* hexagonal Y3Mg3IrCuAu (P-6, no. 174): r²SCAN mean Bader basin volume (Y) 16.9 Å³, mean Bader basin volume (Mg) 8.2 Å³, mean Bader basin volume (Ir) 39.9 Å³, mean Bader basin volume (Cu) 39.3 Å³, mean Bader basin volume (Au) 38.9 Å³
* tetragonal ZnGa4Al15 (P4/mmm, no. 123): r²SCAN mean Bader basin volume (Zn) 17.3 Å³, mean Bader basin volume (Ga) 20.0 Å³, mean Bader basin volume (Al) 14.9 Å³
* monoclinic Ca3AgGa3 (C2/m, no. 12): r²SCAN mean Bader basin volume (Ca) 15.8 Å³, mean Bader basin volume (Ag) 27.4 Å³, mean Bader basin volume (Ga) 32.1 Å³
* monoclinic Cs2Ag2USe4 (C2/m, no. 12): r2SCAN+rVV10 mean Bader basin volume (Cs) 36.7 Å³, mean Bader basin volume (Ag) 20.3 Å³, mean Bader basin volume (U) 20.9 Å³, mean Bader basin volume (Se) 32.8 Å³
* orthorhombic Ca2CdAsP (Cmc2_1, no. 36): r2SCAN+rVV10 mean Bader basin volume (Ca) 14.6 Å³, mean Bader basin volume (Cd) 21.4 Å³, mean Bader basin volume (As) 35.6 Å³, mean Bader basin volume (P) 35.5 Å³
* monoclinic MnS2 (manganese disulphide) (C2/m, no. 12): r2SCAN+rVV10 mean Bader basin volume (Mn) 8.8 Å³, mean Bader basin volume (S) 23.3 Å³
* trigonal K3Na2ZnF9 (P-3m1, no. 164): r²SCAN mean Bader basin volume (K) 19.5 Å³, mean Bader basin volume (Na) 7.1 Å³, mean Bader basin volume (Zn) 7.0 Å³, mean Bader basin volume (F) 15.4 Å³
* HgCr2(P2O7)2 (P-1): r2SCAN+U mean Bader basin volume (Hg) 21.4 Å³, mean Bader basin volume (Cr) 7.6 Å³, mean Bader basin volume (P) 2.8 Å³, mean Bader basin volume (O) 14.6 Å³